{"formula": "tetragonal NiFeCaAs2 (100) surface", "sg": "No. 119", "case": "film thickness 6.0 Å", "xc": "DFT (PBEsol)", "remark": "not the ground state", "calculated band gap E_g [eV]": 0.00}
{"formula": "monoclinic Sc8Te11Se", "sg": "No. 5", "xc": "hybrid DFT (HSE06)", "calculated band gap E_g [eV]": 0.67}